First-principles data

Crystal, System, Functional, Remark, Result
gaseous PCl2(NHMe), name: dichloro(methylamino)phosphine, ωB97M-V//ωB97X-D3(BJ), -, change in the cation's energy on relaxing from the neutral's geometry -1.03 eV
gaseous TeMe(SiH3), name: methyl(silyl)tellurium, ωB97M-V//ωB97X-D3(BJ), -, change in the cation's energy on relaxing from the neutral's geometry -0.17 eV
gaseous Hf(OiPr), name: isopropoxohafnium, ωB97M-V//ωB97X-D3(BJ), spin-contaminated, change in the cation's energy on relaxing from the neutral's geometry -0.21 eV
gaseous Al(NCO)2, name: bis(isocyanato)aluminium, ωB97M-V//ωB97X-D3(BJ), -, change in the cation's energy on relaxing from the neutral's geometry -1.14 eV; change in the anion's energy on relaxing from the neutral's geometry -0.55 eV